{"compound": "PbSe2", "space_group": "I4/mcm", "method": "r2SCAN+rVV10", "calculated density [g cm⁻³]": 7.56, "signed distance to the hull of all other phases (positive above) [meV per atom]": 31, "cohesive energy (E_coh) [eV/atom]": 3.25, "DOS at the Fermi level [per eV per atom]": 0.01}
{"compound": "K2S2 (potassium disulfide)", "space_group": "P63/mmc", "method": "HSEsol", "total magnetic moment per atom [μB/atom]": 0.00}
{"compound": "NpPd2Cd3", "space_group": "P6/mmm", "method": "PBE", "largest atomic magnetic moment [Bohr magnetons]": 4.04, "magnetisation μ0M [T]": 0.44, "magnitude of the spin polarisation P at the Fermi energy [%]": 41, "energy advantage of parallel spin alignment over the best alternative arrangement [meV per magnetic atom]": 28}
{"compound": "GaAsO3", "space_group": "R-3", "method": "r2SCAN", "r2SCAN-calculated ε_inf": 3.69}
{"compound": "LuRu2B2", "space_group": "Fddd", "method": "r2SCAN", "E_f [eV/atom]": -0.58}
{"compound": "LiIr2Ga4", "space_group": "P4/mmm", "method": "r2SCAN", "calculated density [g cm⁻³]": 10.54, "signed distance to the hull of all other phases (positive above) [meV per atom]": 20, "cohesive energy (E_coh) [eV/atom]": 4.38, "DOS at the Fermi level [per eV per atom]": 0.38}
{"compound": "cesium silver antimony chloride double perovskite", "method": "HSE06", "computed VBM–CBM gap [eV]": 2.22}
{"compound": "FeCoSi", "space_group": "Pnma", "method": "r2SCAN", "G [GPa]": 50, "E-modulus [GPa]": 137}
{"compound": "PbCO3 (lead carbonate)", "space_group": "P212121", "method": "r2SCAN", "total magnetic moment per atom [μB/atom]": 0.00}
{"compound": "YCo2", "space_group": "P63/mmc", "method": "r2SCAN", "calculated density [g cm⁻³]": 7.31, "signed distance to the hull of all other phases (positive above) [meV per atom]": 54, "cohesive energy (E_coh) [eV/atom]": 4.60, "DOS at the Fermi level [per eV per atom]": 0.74}
{"compound": "RbCoMn3O8", "space_group": "R3m", "method": "r2SCAN+rVV10", "bulk modulus K [GPa]": 62}
{"compound": "KNbO2", "space_group": "Cm", "method": "r2SCAN+rVV10", "computed VBM–CBM gap [eV]": 1.15}